Relaxed structures from a DFT study of the reaction La* + SiF4(g) → [1 Si in La's place, with 1 F adsorbed]* + LaF3(g) at a top La atom (originally bonded to 6 O) on bare hexagonal La2O3(0001)

They can include metastable forms and reference structures, such as a clean host or a free molecule. Learned potentials proposed many of the starting structures, and made any amorphous part.

A slab (FLa35O54Si), relaxed in r2SCAN+rVV10 with the first 45 atoms held:
91
Lattice="11.7859 0 0 -5.893 10.2069 0 0 0 30" pbc="T T F"
O 1.963 1.134 6
O 5.891 1.134 6
O 9.82 1.134 6
O -0.001 4.536 6
O 3.927 4.536 6
O 7.856 4.536 6
O -1.966 7.938 6
O 1.963 7.938 6
O 5.891 7.938 6
La -0.001 2.267 6.603
La 3.928 2.267 6.603
La 7.856 2.267 6.603
La -1.965 5.67 6.603
La 1.963 5.67 6.603
La 5.892 5.67 6.603
La -3.93 9.072 6.603
La -0.001 9.072 6.603
La 3.928 9.072 6.603
O 3.926 0 8.106
O 7.855 0 8.106
O 11.784 0 8.106
O 1.962 3.402 8.106
O 5.891 3.402 8.106
O 9.819 3.402 8.106
O -0.002 6.805 8.106
O 3.926 6.805 8.106
O 7.855 6.805 8.106
La 1.96 1.131 9.585
La 5.888 1.131 9.585
La 9.817 1.131 9.585
La -0.005 4.533 9.585
La 3.924 4.533 9.585
La 7.853 4.533 9.585
La -1.969 7.936 9.585
La 1.96 7.936 9.585
La 5.888 7.936 9.585
O -0.004 2.265 10.241
O 3.924 2.265 10.241
O 7.853 2.265 10.241
O -1.968 5.668 10.241
O 1.96 5.668 10.241
O 5.889 5.668 10.241
O -3.933 9.07 10.241
O -0.004 9.07 10.241
O 3.924 9.07 10.241
O 1.987 7.92 11.85
O 5.888 1.102 12.037
O 9.849 1.128 12.037
O 0.014 4.508 12.038
O 7.789 4.571 12.026
O -1.944 7.95 12.035
O 1.968 1.127 12.068
O 3.9 4.553 12.09
O 5.86 7.948 12.092
La 3.943 2.239 12.691
La 0.009 2.258 12.703
La 7.846 2.294 12.665
La -1.996 5.659 12.666
La 1.908 5.72 12.721
La 5.875 5.676 12.677
La -3.899 9.067 12.691
La 3.852 9.09 12.723
La 0.06 9.031 12.761
O -1.866 10.141 14.18
O 7.918 0.594 14.268
O 1.982 3.404 14.267
O 5.872 3.352 14.283
O 9.809 3.404 14.336
O -0.487 6.452 14.265
O 4.055 6.726 14.268
O -3.898 6.841 14.283
O 1.789 8.037 14.346
O 5.894 10.185 14.269
Si 2.869 7.411 15.329
La 1.945 1.14 15.712
La 5.988 1.173 15.723
La 9.742 1.157 15.706
La 4.062 4.412 15.704
La -0.059 4.592 15.707
La -1.956 7.833 15.723
La 6.061 7.879 15.703
La 7.928 4.493 15.823
O 2.307 6.062 16.088
O 3.757 8.568 16.09
O 3.951 2.228 16.339
O -0.019 2.278 16.298
O 5.962 5.627 16.343
O -3.888 9.067 16.339
O 7.884 2.29 16.557
O -1.971 5.63 16.555
F -0.388 9.294 16.727

A slab (FLa35O54Si), relaxed in r2SCAN+rVV10 with the first 45 atoms held:
91
Lattice="11.7859 0 0 -5.893 10.2069 0 0 0 30" pbc="T T F"
O 1.963 1.134 6
O 5.891 1.134 6
O 9.82 1.134 6
O -0.001 4.536 6
O 3.927 4.536 6
O 7.856 4.536 6
O -1.966 7.938 6
O 1.963 7.938 6
O 5.891 7.938 6
La -0.001 2.267 6.603
La 3.928 2.267 6.603
La 7.856 2.267 6.603
La -1.965 5.67 6.603
La 1.963 5.67 6.603
La 5.892 5.67 6.603
La -3.93 9.072 6.603
La -0.001 9.072 6.603
La 3.928 9.072 6.603
O 3.926 0 8.106
O 7.855 0 8.106
O 11.784 0 8.106
O 1.962 3.402 8.106
O 5.891 3.402 8.106
O 9.819 3.402 8.106
O -0.002 6.805 8.106
O 3.926 6.805 8.106
O 7.855 6.805 8.106
La 1.96 1.131 9.585
La 5.888 1.131 9.585
La 9.817 1.131 9.585
La -0.005 4.533 9.585
La 3.924 4.533 9.585
La 7.853 4.533 9.585
La -1.969 7.936 9.585
La 1.96 7.936 9.585
La 5.888 7.936 9.585
O -0.004 2.265 10.241
O 3.924 2.265 10.241
O 7.853 2.265 10.241
O -1.968 5.668 10.241
O 1.96 5.668 10.241
O 5.889 5.668 10.241
O -3.933 9.07 10.241
O -0.004 9.07 10.241
O 3.924 9.07 10.241
O 2.019 7.906 11.833
O 9.859 1.104 11.986
O -0.009 4.519 11.953
O 7.823 4.586 11.958
O 3.913 4.575 12.127
O 5.87 7.931 12.087
O 2.014 1.095 12.197
O -1.982 7.991 12.182
O 5.813 1.098 12.299
La -0.032 2.303 12.74
La 7.922 2.326 12.651
La 3.9 2.358 12.741
La -1.956 5.606 12.683
La 5.932 5.633 12.711
La -4.014 9.028 12.69
La 3.857 9.101 12.716
La 1.857 5.692 12.754
La 0.156 8.942 12.814
O 9.696 3.37 14.142
O 8.051 0.498 14.185
O 1.679 3.554 14.168
O 11.761 0.021 14.272
O 6.18 3.54 14.322
O -0.334 6.327 14.252
O 2.049 7.925 14.297
O 7.882 6.759 14.367
O 4.285 6.588 14.488
O -0.802 9.444 14.922
O 3.952 2.073 15.265
La 6.136 1.204 15.433
Si 3.043 7.354 15.392
La 9.775 0.987 15.735
La -1.95 7.653 15.661
La 1.796 1.269 15.777
La 4.143 4.409 15.867
La 8.04 4.377 15.874
La 0.22 4.596 15.894
La 6.166 7.754 15.864
O 2.413 6.086 16.206
O 3.864 8.546 16.174
O -3.815 9.128 16.236
O -0.18 2.264 16.282
O 7.945 2.163 16.577
O -1.829 5.541 16.609
O 6.061 5.538 16.601
F 2.304 3.376 17.092

A slab (FLa35O54Si), relaxed in r2SCAN+rVV10 with the first 45 atoms held:
91
Lattice="11.7859 0 0 -5.893 10.2069 0 0 0 30" pbc="T T F"
O 1.963 1.134 6
O 5.891 1.134 6
O 9.82 1.134 6
O -0.001 4.536 6
O 3.927 4.536 6
O 7.856 4.536 6
O -1.966 7.938 6
O 1.963 7.938 6
O 5.891 7.938 6
La -0.001 2.267 6.603
La 3.928 2.267 6.603
La 7.856 2.267 6.603
La -1.965 5.67 6.603
La 1.963 5.67 6.603
La 5.892 5.67 6.603
La -3.93 9.072 6.603
La -0.001 9.072 6.603
La 3.928 9.072 6.603
O 3.926 0 8.106
O 7.855 0 8.106
O 11.784 0 8.106
O 1.962 3.402 8.106
O 5.891 3.402 8.106
O 9.819 3.402 8.106
O -0.002 6.805 8.106
O 3.926 6.805 8.106
O 7.855 6.805 8.106
La 1.96 1.131 9.585
La 5.888 1.131 9.585
La 9.817 1.131 9.585
La -0.005 4.533 9.585
La 3.924 4.533 9.585
La 7.853 4.533 9.585
La -1.969 7.936 9.585
La 1.96 7.936 9.585
La 5.888 7.936 9.585
O -0.004 2.265 10.241
O 3.924 2.265 10.241
O 7.853 2.265 10.241
O -1.968 5.668 10.241
O 1.96 5.668 10.241
O 5.889 5.668 10.241
O -3.933 9.07 10.241
O -0.004 9.07 10.241
O 3.924 9.07 10.241
O 1.963 7.936 11.845
O 5.817 1.119 12.032
O 2.044 1.18 11.969
O 3.878 4.477 12.033
O 7.886 4.553 12.012
O -0.003 4.577 12.088
O -1.93 7.916 12.088
O 9.82 1.074 12.198
O 5.84 7.967 12.196
La 0.036 2.219 12.682
La 3.939 2.273 12.693
La 7.827 2.274 12.673
La 5.881 5.641 12.672
La -1.992 5.655 12.682
La 1.986 5.723 12.718
La -3.952 9.129 12.682
La 0.06 9.065 12.718
La 3.767 8.98 12.957
O 0.482 0.278 14.087
O 7.6 0.51 14.221
O 4.241 6.327 14.221
O 5.98 3.451 14.267
O 1.788 7.838 14.261
O 9.744 3.424 14.42
O 1.735 3.494 14.375
O 7.837 6.729 14.42
O -2.003 9.967 14.375
O -0.422 6.562 14.544
Si 0.858 7.301 15.434
O 4.191 9.225 15.446
La 5.892 1.009 15.731
La 9.636 1.172 15.719
La -0.146 4.291 15.738
La 3.818 4.6 15.731
La 5.833 7.76 15.719
La -2.251 7.936 15.738
La 1.858 1.073 15.784
La 7.59 4.382 15.811
O 3.928 2.269 16.115
O 1.514 6.02 16.226
O 0.077 8.51 16.225
O -0.125 2.173 16.502
O -4.074 9.013 16.504
O 7.679 2.213 16.588
O 5.754 5.544 16.587
F -2.168 5.554 16.696

A slab (FLa35O54Si), relaxed in r2SCAN+rVV10 with the first 45 atoms held:
91
Lattice="11.7859 0 0 -5.893 10.2069 0 0 0 30" pbc="T T F"
O 1.963 1.134 6
O 5.891 1.134 6
O 9.82 1.134 6
O -0.001 4.536 6
O 3.927 4.536 6
O 7.856 4.536 6
O -1.966 7.938 6
O 1.963 7.938 6
O 5.891 7.938 6
La -0.001 2.267 6.603
La 3.928 2.267 6.603
La 7.856 2.267 6.603
La -1.965 5.67 6.603
La 1.963 5.67 6.603
La 5.892 5.67 6.603
La -3.93 9.072 6.603
La -0.001 9.072 6.603
La 3.928 9.072 6.603
O 3.926 0 8.106
O 7.855 0 8.106
O 11.784 0 8.106
O 1.962 3.402 8.106
O 5.891 3.402 8.106
O 9.819 3.402 8.106
O -0.002 6.805 8.106
O 3.926 6.805 8.106
O 7.855 6.805 8.106
La 1.96 1.131 9.585
La 5.888 1.131 9.585
La 9.817 1.131 9.585
La -0.005 4.533 9.585
La 3.924 4.533 9.585
La 7.853 4.533 9.585
La -1.969 7.936 9.585
La 1.96 7.936 9.585
La 5.888 7.936 9.585
O -0.004 2.265 10.241
O 3.924 2.265 10.241
O 7.853 2.265 10.241
O -1.968 5.668 10.241
O 1.96 5.668 10.241
O 5.889 5.668 10.241
O -3.933 9.07 10.241
O -0.004 9.07 10.241
O 3.924 9.07 10.241
O 9.849 1.066 12.05
O 5.786 1.167 11.994
O 3.907 4.449 12.018
O 7.934 4.612 11.989
O 2.02 7.953 11.966
O 5.871 7.961 12.029
O -0.043 4.586 12.079
O -1.951 7.863 12.093
O 1.954 1.144 12.221
La 7.826 2.305 12.63
La -0.058 2.309 12.716
La -1.996 5.633 12.724
La 5.883 5.631 12.663
La 2.019 5.696 12.718
La -3.936 9.036 12.703
La 3.916 9.033 12.736
La 0.049 9.107 12.681
La 3.944 2.276 12.794
O 7.567 0.461 14.099
O 9.667 3.136 14.153
O 6.181 3.544 14.164
O 4.208 6.367 14.171
O 1.698 3.66 14.257
O 7.634 6.938 14.278
O 0.65 7.229 14.289
O -1.823 9.838 14.253
O 5.771 10.035 14.329
La 9.632 1.097 15.531
O 4 2.222 15.548
O 2.939 8.613 15.476
La 5.9 7.808 15.618
La 6.013 1.013 15.687
La 7.795 4.448 15.675
O -1.854 5.687 15.723
Si 1.535 7.752 15.652
La -1.986 8.017 15.718
La 1.854 1.2 15.797
La 3.869 4.659 15.813
La 0.182 4.465 15.895
O -0.201 2.152 16.226
O 1.845 6.264 16.332
O 0.344 8.725 16.34
O -3.946 9.111 16.395
O 7.838 2.239 16.473
O 5.903 5.637 16.487
F 2.095 3.476 17.127
